Cu2SiSe3 (Cc), at 300 K | DFT (r2SCAN) | median mean free path of heat carriers: 140 nm | median speed of heat-carrying phonons: 2.3 km s⁻¹ | median relaxation time of heat-carrying phonons: 54 ps
HoScS3 (Pnma), 600 K | DFT (r2SCAN) | median mean free path of heat carriers: 3.4 nm | median speed of heat-carrying phonons: 2.0 km s⁻¹ | median relaxation time of heat-carrying phonons: 2.2 ps
Sn2S3 (P21/m), at 600 K | r2SCAN+rVV10 | median mean free path of heat carriers: 9.8 nm | median speed of heat-carrying phonons: 2.0 km s⁻¹ | median relaxation time of heat-carrying phonons: 5.2 ps
ZrGeTeSe3 (Cmc21), 600 K | r2SCAN+rVV10 | median mean free path of heat carriers: 23 nm | median speed of heat-carrying phonons: 1.8 km s⁻¹ | median relaxation time of heat-carrying phonons: 11 ps
ordered Mg0.5Hg0.5Te (I-42d), 300 K | r2SCAN+rVV10 | median mean free path of heat carriers: 27 nm | median speed of heat-carrying phonons: 1.5 km s⁻¹ | median relaxation time of heat-carrying phonons: 24 ps
AgGaSe2 (P-4m2), 300 K | r2SCAN+rVV10 | median mean free path of heat carriers: 6.3 nm | median speed of heat-carrying phonons: 1.9 km s⁻¹ | median relaxation time of heat-carrying phonons: 2.7 ps
Ba3Ir2O9 (R-3c), at 600 K | DFT (r2SCAN) | median mean free path of heat carriers: 5.6 nm | median speed of heat-carrying phonons: 2.0 km s⁻¹ | median relaxation time of heat-carrying phonons: 2.7 ps
type-I clathrate Si (Pm-3n), at 600 K | DFT (r2SCAN) | median mean free path of heat carriers: 350 nm | median speed of heat-carrying phonons: 4.5 km s⁻¹ | median relaxation time of heat-carrying phonons: 65 ps
SrRuSbO6 (P312), 300 K | DFT (r2SCAN) | median mean free path of heat carriers: 32 nm | median speed of heat-carrying phonons: 2.7 km s⁻¹ | median relaxation time of heat-carrying phonons: 12 ps
CaNi(AsO4)(OH) (P212121), at 300 K | r2SCAN+U | median mean free path of heat carriers: 24 nm | median speed of heat-carrying phonons: 3.3 km s⁻¹ | median relaxation time of heat-carrying phonons: 6.9 ps
AgGaTe2 (P-4m2), 300 K | r2SCAN+rVV10 | median mean free path of heat carriers: 16 nm | median speed of heat-carrying phonons: 1.5 km s⁻¹ | median relaxation time of heat-carrying phonons: 11 ps
SrAl2(P2O7)2 (P-1), 300 K | DFT (r2SCAN) | median mean free path of heat carriers: 7.0 nm | median speed of heat-carrying phonons: 2.8 km s⁻¹ | median relaxation time of heat-carrying phonons: 2.8 ps